Calculated properties

## cubic Al (space group Fm-3m, #225), tensile axis ∥ [110], all other σ_ij = 0
PBEsol results
σ_true (tension, ε = 13.8%): 4.98 GPa
σ_true (tension, ε = 15%): 4.98 GPa
σ_true (tension, ε = 16.2%): 4.91 GPa
σ_true (tension, ε = 17.5%): 4.74 GPa

## CaCu4Al8 (space group I4/mmm), r2SCAN structure
r2SCAN results
mean Fermi velocity v_F: 8.11 ×10⁵ m/s

## adsorbate-free Ru(0001), reaction SiH2* → SiH* + H* (further dissociation; following SiH4 → SiH3* + H* and then SiH3* → SiH2* + H*; the grafted Si is bonded to three Ru of the surface), in-plane supercell area 1.01 nm²
RPBE//r2SCAN+rVV10 results
remark: not checked against measurements; a ligand had already left the adsorbed group, unlike in the equation; the starting fragment isn't quite the equation's
E_rxn: 0.29 eV
reaction energy to the product at the most stable site found: 0.10 eV

## LiMgPdSb (space group F-43m), r2SCAN structure
r2SCAN + spin-orbit coupling results
remark: the lattice has imaginary phonons at 295 K in one or more functionals
ballistic conductance per unit area across the (001) plane: 0.103 ×10¹⁵ S/m²
ballistic conductance per unit area across the (110) plane: 0.106 ×10¹⁵ S/m²
ballistic conductance per unit area across the (111) plane: 0.107 ×10¹⁵ S/m²

## amorphous HfO2 on amorphous In2O3, In atom (bonded to 5 O at 2.09 to 2.19 Å; 2.6 Å from the defect's centre; 2.4 Å into the amorphous In2O3 from the interface) at an O vacancy with added 2 H (charge +4; 2.1 Å into the amorphous In2O3 from the interface) in a stack
PBEsol ΔSCF on HSE06 geometries results
remark: atoms' shifts narrowly missed their lab check; one small model of the interface; the passivant doesn't stay bonded at the defect
In 3d chemical shift from the average binding energy in the bulk-like region of the amorphous In₂O₃ in the absence of the defect: 0.26 eV
In 3d initial-state shift with respect to the average binding energy in the interior of the amorphous In₂O₃ without the defect: 0.27 eV
In 3d final-state shift, referenced to the mean peak position in the interior of the pristine amorphous In₂O₃: -0.01 eV

## gas-phase reaction BMe2(nBu) → BHMe2 + C4H8, C4H8: 1-butene
ωB97M-V//PBE0-D3(BJ) results
remark: not checked against measurements
ΔH_298K for the reaction: 129.3 kJ/mol
reaction Gibbs free energy at 298 K and 1 bar: 81 kJ/mol
reaction Gibbs free energy at 500 K and 1 bar: 46 kJ/mol
reaction Gibbs free energy at 700 K and 1 bar: 11 kJ/mol

## monoclinic HfO2 (space group P21/c), interstitial Cu, charge +2, spin 1/2, about Ci symmetry, nucleus: Hf with 7 O at 2.04 to 2.23 Å and 1 Cu at 2.55 Å, 2.55 Å from the atom with the most spin, mean of 2 alike
DD-PBE0 on HSE06 geometries results
remark: hardly checked against measurements for such a metal; the isotropic part lacks core polarization
isotropic component of the ¹⁷⁷Hf hyperfine tensor: -5.46 MHz
b(¹⁷⁷Hf) in A∥ = a + 2b: -0.31 MHz

## low-density a-InGaZnO₄ model with ρ = 5.53 g·cm⁻³, O atom (bonded to 1 In and 2 Ga; 3.08 Å from the defect) at an O vacancy holding two H (charge +2; as one H on metal and a hydroxyl; the missing O was bonded to 1 Ga and 2 Zn; nearest metals Ga at 2.1 Å, Zn at 2.2 Å, Zn at 2.5 Å, Zn at 3.3 Å and Ga at 3.9 Å)
r2SCAN results
remark: such values missed their lab check; a learned potential made the glass
¹⁷O quadrupole coupling C_Q (eQV_zz/h): 5.53 MHz
EFG asymmetry parameter η: 0.54

## gas-phase reaction Sr(C5Me5)2 → Sr(C5Me5) + C5Me5
a collision-limit estimate on ωB97M(2)//PBE0-D3(BJ) results
remark: not checked against measurements
log10 of the upper limit to the high-pressure-limit rate constant (s⁻¹) at 200 °C: -15.8
log10 of the upper limit to the high-pressure-limit rate constant (s⁻¹) at 300 °C: -9.5
log10 of the upper limit to the high-pressure-limit rate constant (s⁻¹) at 400 °C: -5.1

## O impurity at the Ru(0001)/Ti(0001) CSL interface, one solute per 1.01 nm² of interface, lattice-matched at 16:13 surface cells with a 13.9° twist, mismatch strain of 2.2% and 2.2% taken up by Ti
r2SCAN results
remark: not checked against measurements; an idealized interface, with no sites tried inside the Ti; a lower structure may exist
min E_seg vs. interstitial solute in bulk Ru (E_seg < 0: segregation favored): -6.03 eV

## CH₂OH adsorbed on tetragonal MoSi₂(110) with mixed Mo/Si termination
rev-vdW-DF2 results
remark: this method missed its lab check
formation energy E_f with respect to gaseous CH₄, H₂O and H₂: 1.01 eV

## reaction AsO(OH)(g) + e⁻ → As(OH)⁺(g) + O(g) + 2e⁻
CCSD(T)//ωB97X-D3(BJ) results
remark: not checked against measurements
reaction threshold energy from thermochemistry at 0 K: 14.07 eV

## Mo solute at the Ir Σ5(210)[001] STGB (fcc), substituted for Ir, areal solute concentration 3.03 atoms/nm²
LAK + Landauer transport results
remark: the same calculation in r2SCAN missed its lab check on pure metals' clean boundaries; may not be converged
Δγ_GB (specific resistance change from the clean GB): 0.208 fΩ m²
Sharvin-corrected specific resistance: 0.693 fΩ m²
mean electron reflectance: 58.3 %
G/A (Landauer): 0.8412 ×10¹⁵ S/m²

## theta-Al₂O₃, vacancy-vacancy pair (VAl–VO), charge -2, spin 1/2, on the Al site with 4 O at a mean 1.77 Å and the O site with 3 Al at a mean 1.83 Å, about Cs symmetry, nucleus: O with 3 Al at 1.77 to 1.89 Å, 1.86 Å from the atom with the most spin, mean of 2 alike
HSE06 results
principal component of A(¹⁷O) with the smallest absolute value: -16.0 MHz
¹⁷O A-tensor eigenvalue of intermediate magnitude: -16.0 MHz
¹⁷O principal hyperfine coupling constant (largest in magnitude): -22.5 MHz
core correction A_1c to the ¹⁷O Fermi-contact hyperfine coupling: 1.27 MHz

## a-SiO₂ slab with 4.1 surface OH per nm², reaction O-[C4H12NSi]* + HfCp(OMe)3 → O-Hf(C5H5)(OMe)2* + [C4H12NSi]OMe (HfCp(OMe)3 = (cyclopentadienyl)trimethoxohafnium) at a full inhibitor layer of bis(dimethylamino)dimethylsilane (bound by SiMe2(NMe2)2 + H* → SiC4H12N* + C2H7N; 2.1 per nm²), less one molecule per cell,, in-plane cell area 1.45 nm²
optB88-vdW//r2SCAN+rVV10 results
remark: not checked against measurements; from a constrained structure, not a true saddle; one patch of a glass that a learned potential made; the reference layer relaxed to a lower form; the slab has a lower form
ΔE_TS (vs. separated reactants): 0.44 eV
activation barrier relative to the adsorbed state: 1.59 eV

## the reaction MoO2Cl2* → MoOCl2* + O* on Mo(321) precovered with 10.8 O per nm², 1.11 nm² cell
RPBE//rev-vdW-DF2 results
remark: the barrier may be far too high, as the path may not begin at the reactant's lowest pose; the saddle has no imaginary mode on a rigid slab; the layer rearranges into a higher form than its reference, and a lower one may exist; an earlier saddle may be higher
E_TS relative to the gas-phase reactant: 0.13 eV
transition-state destabilization relative to the clean surface, both energies referenced to the gas (positive = less stable): 3.98 eV

## OH-covered Cu₂O(100) (5.6 bridging OH per nm²), a model for native Cu oxide, reaction C6H11O* + H2 → C6H12O + H* at a full inhibitor layer of 3-hexyne (bound by hexyne + H* → C6H11*; 2.8 per nm²), in-plane cell area 1.43 nm²
r2SCAN+rVV10 results
remark: this method missed its lab check on layers' densities and losses; an unconfirmed saddle
activation barrier relative to the adsorbed state: 1.01 eV
ΔE_TS (vs. separated reactants): 0.96 eV

## gaseous InMe2(NSi2H6), name: (disilylamido)dimethylindium
ωB97M-V//ωB97X-D3(BJ) results
remark: not checked against measurements
vertical ionization energy: 8.99 eV
AIE: 8.23 eV
electron affinity (adiabatic): 0.84 eV
first VDE of the corresponding monoanion: 1.81 eV

## reaction Rh(CH2CHCH2)(CO)2(g) + 5/2 HCHO(g) → Rh(s) + CH3CHCH2(g) + 9/2 CO(g) + 2 H2(g)
rev-vdW-DF2 results
remark: this method missed its lab check, putting depositions too far uphill
ΔE_elec of reaction: 1.70 eV
Gibbs free energy change at 200 °C for gaseous reactants and products each at 1 bar: -1.29 eV
Gibbs free energy change at 300 °C for gaseous reactants and products each at 1 bar: -1.82 eV
Gibbs free energy change at 400 °C for gaseous reactants and products each at 1 bar: -2.34 eV

## the reaction CH2NH* → CH2N* + H* on Si-terminated Mo5Si3(110)
r2SCAN+rVV10//rev-vdW-DF2 results
remark: the same calculation in rev-vdW-DF2 missed its lab check
activation energy (E_a) relative to the adsorbed reactant state: 1.58 eV
E_TS relative to the gas-phase reactant: -0.85 eV

## 180° polarization domain wall on (10-10) in wurtzite-structure AgI, m-plane IDB*, -3% basal-plane biaxial strain
HSE06 on r2SCAN+rVV10 geometries results
remark: not checked against measurements; small changes of the gap are unreliable
calculated energy gap (of a single domain, on the supercell's k-mesh): 2.46 eV
calculated energy gap (with the walls, on the supercell's k-mesh): 2.33 eV
ΔE_v (relative to single domain): -0.03 eV
change in conduction band minimum from the single-domain value: -0.16 eV

## a-Al₂O₃/a-InGaZnO₄ stack, Al atom (bonded to 3 O at 1.73 to 1.75 Å and 1 N at 1.91 Å; bonded to the added N; 3.8 Å into the amorphous Al2O3 from the interface) at an O vacancy with added N (charge +2; spin moment 1 μB; 2.5 Å into the amorphous Al2O3 from the interface) in a stack
HSE06 results
remark: one small model of the interface; includes a wider rearrangement of the stack; atoms move off their sites
q_Al (IAO, ground state): 1.32 e

## an isolated pair of neutral K and Ag atoms, lowest electronic state found, head-on collision, by centre-of-mass energy
scalar-relativistic Hartree-Fock results
remark: not checked against measurements
r_min at 1000 eV: 0.587 Å
r_min at 3000 eV: 0.3984 Å

## amorphous SiO2 on amorphous InGaZnO4, O atom (bonded to 1 Si at 1.60 Å and 1 In at 2.01 Å with an angle of 136°; 1.5 Å from the defect's centre; 1.1 Å into the amorphous SiO2 from the interface) at interstitial H (charge +1; at the interface) in a stack
r2SCAN ΔSCF on HSE06 geometries results
remark: atoms' shifts narrowly missed their lab check; one small model of the interface; includes a wider rearrangement of the stack
O 1s binding energy shift with respect to the same atom without the defect: 1.28 eV